First-principles data

BaF8V2 (C2/m)
functional: r2SCAN+U
avg. Bader charge (Ba): 1.75 e
avg. Bader charge (V): 2.13 e
avg. Bader charge (F): -0.75 e

CrLa6O12 (R-3)
functional: DFT-r2SCAN
avg. Bader charge (La): 2.13 e
avg. Bader charge (Cr): 2.30 e
avg. Bader charge (O): -1.25 e

GaNi3Sc3 (Cmcm)
functional: DFT-r2SCAN
avg. Bader charge (Sc): 1.48 e
avg. Bader charge (Ni): -1.30 e
avg. Bader charge (Ga): -0.53 e

Cr2OSe (P21/m)
functional: DFT-r2SCAN
avg. Bader charge (Cr): 1.26 e
avg. Bader charge (O): -1.35 e
avg. Bader charge (Se): -1.17 e

BiNa2S3 (P-1)
functional: DFT-r2SCAN
avg. Bader charge (Na): 0.86 e
avg. Bader charge (Bi): 1.23 e
avg. Bader charge (S): -0.99 e

O10TlV4 (P-1)
functional: r2SCAN+U
avg. Bader charge (Tl): 0.89 e
avg. Bader charge (V): 2.28 e
avg. Bader charge (O): -1.00 e

CoGaNa2O4 (R-3m)
functional: r2SCAN+U
avg. Bader charge (Na): 0.86 e
avg. Bader charge (Co): 1.46 e
avg. Bader charge (Ga): 1.96 e
avg. Bader charge (O): -1.28 e

Nb4TaZn (P4/mmm)
functional: DFT-r2SCAN
avg. Bader charge (Ta): -0.04 e
avg. Bader charge (Nb): 0.19 e
avg. Bader charge (Zn): -0.71 e

AuPd4Y5 (P4/mmm)
functional: DFT-r2SCAN
avg. Bader charge (Y): 1.67 e
avg. Bader charge (Pd): -1.66 e
avg. Bader charge (Au): -1.70 e

MgBr2·6H2O (C2/m)
functional: r2SCAN+rVV10
avg. Bader charge (Mg): 1.79 e
avg. Bader charge (O): -1.28 e
avg. Bader charge (H): 0.61 e
avg. Bader charge (Br): -0.72 e

Ba2LuNpO6 (Fm-3m)
functional: r2SCAN+U
avg. Bader charge (Ba): 1.59 e
avg. Bader charge (Lu): 2.18 e
avg. Bader charge (Np): 2.64 e
avg. Bader charge (O): -1.33 e

Ba2K3O6Ru (C2/m)
functional: DFT-r2SCAN
avg. Bader charge (K): 0.81 e
avg. Bader charge (Ba): 1.52 e
avg. Bader charge (Ru): 2.04 e
avg. Bader charge (O): -1.25 e

C32H32Br2N4Pd (P-1)
functional: r2SCAN+rVV10
avg. Bader charge (N): -1.26 e
avg. Bader charge (H): 0.07 e
avg. Bader charge (Pd): 0.63 e
avg. Bader charge (C): 0.09 e
avg. Bader charge (Br): -0.49 e

H6I2MnN2 (C2/m)
functional: r2SCAN+U+rVV10
avg. Bader charge (Mn): 1.34 e
avg. Bader charge (N): -1.22 e
avg. Bader charge (H): 0.41 e
avg. Bader charge (I): -0.69 e

BaSe4Sm2 (Pnma)
functional: r2SCAN+rVV10
avg. Bader charge (Ba): 1.46 e
avg. Bader charge (Sm): 1.89 e
avg. Bader charge (Se): -1.31 e

Y2FeGe2 (C2/m)
functional: DFT-r2SCAN
avg. Bader charge (Y): 1.57 e
avg. Bader charge (Fe): -0.24 e
avg. Bader charge (Ge): -1.45 e

INa3O4 (Pmn21)
functional: DFT-r2SCAN
avg. Bader charge (Na): 0.87 e
avg. Bader charge (I): 2.55 e
avg. Bader charge (O): -1.29 e

C2H12N2O7P2 (P-1)
functional: r2SCAN+rVV10
avg. Bader charge (C): 0.30 e
avg. Bader charge (H): 0.40 e
avg. Bader charge (P): 3.86 e
avg. Bader charge (O): -1.54 e
avg. Bader charge (N): -1.17 e

Cr2S4Ti (C2/m)
functional: DFT-r2SCAN
avg. Bader charge (Cr): 1.35 e
avg. Bader charge (Ti): 1.60 e
avg. Bader charge (S): -1.07 e

gadolinium aluminate (GdAlO3) (Pm-3m)
functional: DFT-r2SCAN
avg. Bader charge (Gd): 2.19 e
avg. Bader charge (Al): 2.60 e
avg. Bader charge (O): -1.60 e

CuGa2Sc (Cmcm)
functional: DFT-r2SCAN
avg. Bader charge (Sc): 1.56 e
avg. Bader charge (Cu): -0.74 e
avg. Bader charge (Ga): -0.41 e

C11H8F7N2O3PS (Pc)
functional: r2SCAN+rVV10
avg. Bader charge (F): -0.76 e

B4RhZr (Pbam)
functional: DFT-r2SCAN
avg. Bader charge (Zr): 1.89 e
avg. Bader charge (Rh): -0.18 e
avg. Bader charge (B): -0.43 e

O19Sb6Sr4 (I23)
functional: DFT-r2SCAN
avg. Bader charge (Sr): 1.67 e
avg. Bader charge (Sb): 3.08 e
avg. Bader charge (O): -1.32 e

Ba3Cu2Ga3 (C2/m)
functional: DFT-r2SCAN
avg. Bader charge (Ba): 1.15 e
avg. Bader charge (Cu): -0.53 e
avg. Bader charge (Ga): -0.80 e

Al4Co3Ru (P4/mmm)
functional: DFT-r2SCAN
avg. Bader charge (Co): -1.90 e
avg. Bader charge (Ru): -2.32 e
avg. Bader charge (Al): 2.01 e

Ag5Al7Sr (Imm2)
functional: DFT-r2SCAN
avg. Bader charge (Sr): 1.30 e
avg. Bader charge (Ag): -1.05 e
avg. Bader charge (Al): 0.56 e

nickel diselenide (NiSe2) (P-3m1)
functional: r2SCAN+rVV10
avg. Bader charge (Ni): 0.48 e
avg. Bader charge (Se): -0.24 e

MnZn11Zr (C2/m)
functional: DFT-r2SCAN
avg. Bader charge (Zr): 1.45 e
avg. Bader charge (Mn): 0.28 e
avg. Bader charge (Zn): -0.16 e

potassium tetrabromogallate (KGaBr4) (R3c)
functional: r2SCAN+rVV10
avg. Bader charge (K): 0.87 e
avg. Bader charge (Ga): 1.40 e
avg. Bader charge (Br): -0.57 e

HfMg2Pt9 (P4/mmm)
functional: DFT-r2SCAN
avg. Bader charge (Mg): 1.66 e
avg. Bader charge (Hf): 2.00 e
avg. Bader charge (Pt): -0.59 e

Au2BaSn2 (I4/mmm)
functional: DFT-r2SCAN
avg. Bader charge (Ba): 1.33 e
avg. Bader charge (Au): -0.84 e
avg. Bader charge (Sn): 0.18 e